Compound	System	Functional	Remark	EB(F 1s) (adsorbate-free surface E_vac = 0, calibrated to one experimental line) [eV]
hydroxylated α-Al2O3(0001), with 15.3 bridging OH per nm²	F atom (bonded to Zr; accepting an H bond from O; one of 3 alike) of intact adsorbed ZrF4, coverage 0.73 per nm²	r2SCAN ΔSCF on r2SCAN+rVV10 geometries	its lab check passed, but had no case like this	688.33
α-cristobalite SiO2(101) with 4.9 single silanols per nm²	F atom (in ClF2; bonded to Cl; F-Cl 1.77 Å) of reacted ClF3 (split into ClF2HO (with OH from the slab, with no bond to the surface) and F (on Si)), coverage 0.61 per nm²	r2SCAN ΔSCF on r2SCAN+rVV10 geometries	its lab check passed, but had no case like this; other products may be lower	689.77
OH-terminated m-HfO2(-111) (terminal OH: 2.3 nm⁻², bridging OH: 2.3 nm⁻²)	F atom (bonded to S; one of 5 alike) of intact adsorbed SF6, surface concentration Γ = 0.76 nm⁻²	HSE06 ΔSCF on r2SCAN+rVV10 geometries	its lab check passed, but had no case like this; less sure, as electrons probably drifted into a level that the hole pulls down	694.14